Relaxed structures from a DFT study of CH3C(C)CH adsorbed on Al/Cu-terminated θ-CuAl2(101)

They can include metastable forms and reference structures, such as a clean host or a free molecule. Learned potentials proposed many of the starting structures, and made any amorphous part.

A slab (Al48C4Cu24H4), relaxed in rev-vdW-DF2 with the first 30 atoms held:
80
Lattice="12.0884 0 0 -3.0221 11.6434 0 0 0 22.5" pbc="T T F"
Al 3.979 2.763 6
Al 10.023 2.763 6
Al 0.957 6.644 6
Al 7.001 6.644 6
Al -2.065 10.525 6
Al 3.979 10.525 6
Cu 0 1.254 6.348
Cu 6.044 1.254 6.348
Cu 3.022 5.135 6.348
Cu 9.066 5.135 6.348
Cu 0 9.016 6.348
Cu 6.044 9.016 6.348
Al 0.957 3.626 6.696
Al 7.001 3.626 6.696
Al 3.979 7.507 6.696
Al 10.023 7.507 6.696
Al 0.957 11.388 6.696
Al 7.001 11.388 6.696
Al 2.065 1.235 7.896
Al 8.11 1.235 7.896
Al -0.957 5.116 7.896
Al 5.088 5.116 7.896
Al 2.065 8.997 7.896
Al 8.11 8.997 7.896
Cu 3.022 3.607 8.244
Cu 9.066 3.607 8.244
Cu 0 7.488 8.244
Cu 6.044 7.488 8.244
Cu 3.022 11.369 8.244
Cu 9.066 11.369 8.244
Al 5.081 2.085 8.597
Al 11.098 2.079 8.582
Al 8.099 5.949 8.614
Al 2.075 5.972 8.58
Al -0.969 9.847 8.591
Al 5.047 9.843 8.597
Al 0.954 3.563 9.723
Al 10.006 7.454 9.733
Al 0.924 11.352 9.738
Al 7.007 3.562 9.752
Al 3.985 7.467 9.816
Al 7.021 11.33 9.759
Cu 9.043 2.043 10.135
Cu 3.01 2.074 10.121
Cu 0.007 5.912 10.091
Cu 6.041 5.931 10.165
Cu 2.945 9.802 10.173
Cu 9.104 9.82 10.179
Al 6.986 0.517 10.509
Al 0.935 0.573 10.479
Al 4.057 4.354 10.464
Al 10.019 4.415 10.512
Al 6.995 8.264 10.469
Al 0.93 8.27 10.593
Al 2.074 5.788 11.574
Al 5.076 9.802 11.572
Al 5.025 2.022 11.716
Al 11.063 2.046 11.66
Al 8.125 5.876 11.697
Al -1.119 9.974 11.948
Cu 9.092 0.446 12.027
Cu 2.966 0.544 12.009
Cu 6.101 4.294 12.041
Cu -0.01 4.378 12.01
Cu 8.97 8.186 12.02
Cu 3.095 8.192 12.134
Al -1.082 6.736 12.222
Al 1.634 2.603 12.331
Al 7.786 2.571 12.345
Al 1.965 10.86 12.265
Al 4.686 6.336 12.369
Al 7.713 10.315 12.359
C 0.021 8.416 12.481
C 0.972 8.533 13.589
C 2.066 9.41 13.594
H 0.661 6.596 14.512
H 2.654 9.448 14.519
C 0.71 7.663 14.796
H -0.274 7.919 15.226
H 1.48 7.785 15.571

A slab (Al48C4Cu24H4), relaxed in rev-vdW-DF2 with the first 30 atoms held:
80
Lattice="12.0884 0 0 -3.0221 11.6434 0 0 0 22.5" pbc="T T F"
Al 3.979 2.763 6
Al 10.023 2.763 6
Al 0.957 6.644 6
Al 7.001 6.644 6
Al -2.065 10.525 6
Al 3.979 10.525 6
Cu 0 1.254 6.348
Cu 6.044 1.254 6.348
Cu 3.022 5.135 6.348
Cu 9.066 5.135 6.348
Cu 0 9.016 6.348
Cu 6.044 9.016 6.348
Al 0.957 3.626 6.696
Al 7.001 3.626 6.696
Al 3.979 7.507 6.696
Al 10.023 7.507 6.696
Al 0.957 11.388 6.696
Al 7.001 11.388 6.696
Al 2.065 1.235 7.896
Al 8.11 1.235 7.896
Al -0.957 5.116 7.896
Al 5.088 5.116 7.896
Al 2.065 8.997 7.896
Al 8.11 8.997 7.896
Cu 3.022 3.607 8.244
Cu 9.066 3.607 8.244
Cu 0 7.488 8.244
Cu 6.044 7.488 8.244
Cu 3.022 11.369 8.244
Cu 9.066 11.369 8.244
Al 5.052 2.059 8.581
Al 11.103 2.085 8.595
Al 2.048 5.966 8.582
Al 8.078 5.968 8.587
Al -0.994 9.828 8.576
Al 5.085 9.866 8.58
Al 0.947 3.57 9.732
Al 3.978 7.476 9.72
Al 0.961 11.306 9.719
Al 6.981 3.575 9.76
Al 10.038 7.441 9.759
Al 7.011 11.355 9.776
Cu 6.015 5.92 10.135
Cu 3.016 9.803 10.132
Cu 2.981 2.026 10.163
Cu 9.021 2.074 10.177
Cu 0.01 5.921 10.165
Cu 9.038 9.79 10.151
Al 3.97 4.328 10.428
Al 0.975 0.415 10.463
Al 7.057 0.453 10.476
Al 0.967 8.282 10.492
Al 6.989 8.27 10.491
Al 10.045 4.373 10.558
Al 5.033 1.834 11.604
Al 11.049 1.982 11.625
Al 8.001 5.86 11.684
Al -1.019 9.702 11.662
Al 5.033 9.737 11.691
Al 2.018 5.98 11.804
Cu 3.026 0.354 11.999
Cu 9.066 0.416 12.046
Cu 3.028 8.235 12.03
Cu 9.045 8.175 12.031
Cu 5.906 4.264 12.061
Cu 0.111 4.374 12.084
Al 1.569 2.338 12.243
Al 7.612 2.484 12.343
Al 4.822 6.617 12.28
Al 1.667 10.28 12.345
C 3.749 4.851 12.378
Al -1.418 6.403 12.36
Al 7.684 10.261 12.351
C 1.646 4.011 13.433
C 3.033 4.337 13.495
H 1.187 3.862 14.422
H 4.815 4.327 14.737
C 3.728 4.203 14.829
H 3.515 3.221 15.28
H 3.344 4.971 15.524

A slab (Al48C4Cu24H4), relaxed in rev-vdW-DF2 with the first 30 atoms held:
80
Lattice="12.0884 0 0 -3.0221 11.6434 0 0 0 22.5" pbc="T T F"
Al 3.979 2.763 6
Al 10.023 2.763 6
Al 0.957 6.644 6
Al 7.001 6.644 6
Al -2.065 10.525 6
Al 3.979 10.525 6
Cu 0 1.254 6.348
Cu 6.044 1.254 6.348
Cu 3.022 5.135 6.348
Cu 9.066 5.135 6.348
Cu 0 9.016 6.348
Cu 6.044 9.016 6.348
Al 0.957 3.626 6.696
Al 7.001 3.626 6.696
Al 3.979 7.507 6.696
Al 10.023 7.507 6.696
Al 0.957 11.388 6.696
Al 7.001 11.388 6.696
Al 2.065 1.235 7.896
Al 8.11 1.235 7.896
Al -0.957 5.116 7.896
Al 5.088 5.116 7.896
Al 2.065 8.997 7.896
Al 8.11 8.997 7.896
Cu 3.022 3.607 8.244
Cu 9.066 3.607 8.244
Cu 0 7.488 8.244
Cu 6.044 7.488 8.244
Cu 3.022 11.369 8.244
Cu 9.066 11.369 8.244
Al 5.065 2.082 8.597
Al 11.114 2.074 8.584
Al 2.024 5.938 8.617
Al 8.109 5.967 8.606
Al -0.956 9.85 8.605
Al 5.056 9.845 8.578
Al 3.993 7.444 9.729
Al 7.003 11.318 9.748
Al 0.941 3.547 9.829
Al 7.001 3.564 9.751
Al 10.041 7.457 9.762
Al 0.977 11.328 9.763
Cu 9.008 2.02 10.112
Cu 3.009 2.053 10.136
Cu 6.056 5.925 10.136
Cu 2.995 9.77 10.147
Cu 9.068 9.812 10.135
Cu -0.013 5.919 10.177
Al 4.016 4.431 10.439
Al 1.014 0.513 10.547
Al 7 0.455 10.509
Al 9.976 4.385 10.511
Al 7.027 8.266 10.498
Al 0.949 8.208 10.569
Al 11.048 1.872 11.551
Al 5.097 1.988 11.678
Al 8.096 5.931 11.68
Al 5.048 9.729 11.659
Al -1.007 9.768 11.693
Al 2.06 5.88 11.789
Cu 3.092 0.446 12.049
Cu 9.045 0.398 12.029
Cu -0.197 4.154 12.014
Cu 6.078 4.318 12.036
Cu 3.061 8.17 12.04
Cu 9.088 8.216 12.033
Al 7.751 2.538 12.333
Al 4.82 6.502 12.318
Al 1.676 10.262 12.34
Al 7.718 10.298 12.341
Al 2.485 2.892 12.428
Al -1.142 6.667 12.353
C 1.556 4.474 13.09
C -0.632 5.415 13.805
C 0.487 4.587 14.051
H 10.639 5.28 14.53
H 0.707 2.645 14.979
C 0.506 3.69 15.268
H -0.435 3.729 15.832
H 1.329 3.999 15.933

A slab (Al48C4Cu24H4), relaxed in rev-vdW-DF2 with the first 30 atoms held:
80
Lattice="12.0884 0 0 -3.0221 11.6434 0 0 0 22.5" pbc="T T F"
Al 3.979 2.763 6
Al 10.023 2.763 6
Al 0.957 6.644 6
Al 7.001 6.644 6
Al -2.065 10.525 6
Al 3.979 10.525 6
Cu 0 1.254 6.348
Cu 6.044 1.254 6.348
Cu 3.022 5.135 6.348
Cu 9.066 5.135 6.348
Cu 0 9.016 6.348
Cu 6.044 9.016 6.348
Al 0.957 3.626 6.696
Al 7.001 3.626 6.696
Al 3.979 7.507 6.696
Al 10.023 7.507 6.696
Al 0.957 11.388 6.696
Al 7.001 11.388 6.696
Al 2.065 1.235 7.896
Al 8.11 1.235 7.896
Al -0.957 5.116 7.896
Al 5.088 5.116 7.896
Al 2.065 8.997 7.896
Al 8.11 8.997 7.896
Cu 3.022 3.607 8.244
Cu 9.066 3.607 8.244
Cu 0 7.488 8.244
Cu 6.044 7.488 8.244
Cu 3.022 11.369 8.244
Cu 9.066 11.369 8.244
Al 5.075 2.084 8.582
Al 11.104 2.085 8.595
Al 2.056 5.976 8.59
Al 8.102 5.971 8.586
Al -0.982 9.847 8.616
Al 5.078 9.824 8.563
Al 6.999 3.574 9.741
Al 6.999 11.331 9.745
Al 0.969 11.361 9.735
Al 0.972 3.579 9.751
Al 4.003 7.436 9.756
Al 10.018 7.456 9.765
Cu -0.018 5.938 10.148
Cu 6.033 5.906 10.14
Cu 3.009 9.764 10.089
Cu 3.035 2.049 10.155
Cu 9.029 2.045 10.152
Cu 9.002 9.811 10.175
Al 7.073 0.381 10.423
Al 0.938 0.506 10.516
Al 3.992 4.374 10.502
Al 10.021 4.396 10.486
Al 6.986 8.219 10.518
Al 0.94 8.26 10.498
Al 2.018 5.878 11.643
Al 11.063 2.032 11.658
Al 8.038 5.826 11.688
Al -1.076 9.762 11.715
Al 4.974 9.688 11.811
Cu 9.116 0.415 12.031
Cu 2.979 0.462 12.035
Al 4.994 1.937 11.995
Cu 0.013 4.32 12.022
Cu 6.026 4.277 12.025
Cu 3.036 8.186 12.046
Cu 9.054 8.156 12.043
Al 1.529 10.308 12.227
Al 7.72 2.594 12.309
Al -1.396 6.373 12.335
Al 4.692 6.363 12.344
C 6.753 0.786 12.413
Al 1.636 2.535 12.357
Al 7.638 10.206 12.371
C 3.214 10.074 13.333
C 3.718 11.417 13.447
H 3.246 9.543 14.294
C 7.176 0.194 14.836
H 7.903 1.019 14.808
H 6.287 0.548 15.391
H 4.583 10.998 15.401

A slab (Al48C4Cu24H4), relaxed in rev-vdW-DF2 with the first 30 atoms held:
80
Lattice="12.0884 0 0 -3.0221 11.6434 0 0 0 22.5" pbc="T T F"
Al 3.979 2.763 6
Al 10.023 2.763 6
Al 0.957 6.644 6
Al 7.001 6.644 6
Al -2.065 10.525 6
Al 3.979 10.525 6
Cu 0 1.254 6.348
Cu 6.044 1.254 6.348
Cu 3.022 5.135 6.348
Cu 9.066 5.135 6.348
Cu 0 9.016 6.348
Cu 6.044 9.016 6.348
Al 0.957 3.626 6.696
Al 7.001 3.626 6.696
Al 3.979 7.507 6.696
Al 10.023 7.507 6.696
Al 0.957 11.388 6.696
Al 7.001 11.388 6.696
Al 2.065 1.235 7.896
Al 8.11 1.235 7.896
Al -0.957 5.116 7.896
Al 5.088 5.116 7.896
Al 2.065 8.997 7.896
Al 8.11 8.997 7.896
Cu 3.022 3.607 8.244
Cu 9.066 3.607 8.244
Cu 0 7.488 8.244
Cu 6.044 7.488 8.244
Cu 3.022 11.369 8.244
Cu 9.066 11.369 8.244
Al 5.059 2.085 8.573
Al 11.126 2.109 8.58
Al 2.048 5.957 8.576
Al 8.091 5.965 8.598
Al -0.997 9.836 8.575
Al 5.053 9.843 8.608
Al 0.973 3.592 9.749
Al 6.997 3.563 9.739
Al 4.007 7.419 9.715
Al 0.908 11.343 9.703
Al 7.003 11.353 9.749
Al 10.013 7.437 9.767
Cu 9.083 2.068 10.124
Cu 0.01 5.952 10.13
Cu 2.95 9.781 10.146
Cu 8.988 9.799 10.115
Cu 3.019 2.041 10.179
Cu 6.049 5.916 10.157
Al 7.08 0.556 10.445
Al 0.93 0.607 10.467
Al 4.007 4.376 10.486
Al 10.052 4.437 10.516
Al 6.937 8.258 10.509
Al 0.969 8.299 10.673
Al 5.109 2.075 11.593
Al 2.07 5.848 11.638
Al -1.229 9.975 11.63
Al 11.104 2.085 11.679
Al 8.13 5.858 11.712
Al 5.055 9.851 11.674
Cu 9.131 0.494 12.031
Cu 6.103 4.302 12.04
Cu 3.204 8.151 11.96
Cu 8.97 8.159 12.011
Cu 3.016 0.453 12.079
Cu 0.01 4.42 12.061
Al 2.291 10.948 12.163
Al 1.689 2.634 12.333
Al 7.958 2.752 12.325
Al -0.973 6.808 12.349
Al 7.712 10.308 12.349
Al 4.726 6.337 12.377
C -0.043 8.611 12.441
C 0.759 10.774 13.468
C 0.409 9.388 13.555
H 0.945 11.257 14.438
H 1.222 7.863 14.826
C 0.504 8.698 14.894
H -0.471 8.256 15.159
H 0.82 9.375 15.698
